Simulation summary

PET-OMat-S (machine-learned potential) predicts that intermetallic Co<sub>3</sub>Ir (P6<sub>3</sub>/mmc) has a cell volume per atom of 11.8 Å3/atom.

DFT-PBEsol predicts that lithium monoboride (P6<sub>3</sub>/mmc) has a unit-cell edge length a of 3.986 Å, a unit-cell parameter c of 3.107 Å, a density ρ of 1.379 g/cm^3, an average nearest-neighbor distance of 1.927 Å and an average distance between Li and its 3 nearest neighbours of 2.301 Å.